Formula  System  Functional  Remark  Result
RhO(acac)* → RhO* + acac* on Rh(111)  acac: acetylacetonate  r²SCAN+rVV10//rev-vdW-DF2  the same calculation in rev-vdW-DF2 missed its lab check; DFT didn't follow the whole path; the slab's lower magnetic state isn't used  energy barrier for the surface reaction from the adsorbed initial state 1.30 eV
dissociation of adsorbed SiH2Cl2 into adsorbed SiH2Cl and Cl on Mo(321)  -  RPBE//rev-vdW-DF2  it probably has a faster way to split; the saddle is mainly another motion than the bond's breaking; further bonds break past the saddle  energy barrier for the surface reaction from the adsorbed initial state 0.18 eV; transition-state energy relative to the gas-phase reactant 0.24 eV
elementary step cyclo[C(C(C)(CH2))CHCHC(CH2)CHCH]* -> cyclo[C(C(C)(CH))CHCHC(CH2)CHCH]* + H* on the Ru(0001) surface  -  optB88-vdW//rev-vdW-DF2  the same calculation in rev-vdW-DF2 missed its lab check  energy barrier for the surface reaction from the adsorbed initial state 0.85 eV
reaction IrO(hfac)* → Ir(hfac)* + O* on Ir(111)  hfac: hexafluoroacetylacetonate  r²SCAN+rVV10//rev-vdW-DF2  the same calculation in rev-vdW-DF2 missed its lab check  energy barrier for the surface reaction from the adsorbed initial state 1.03 eV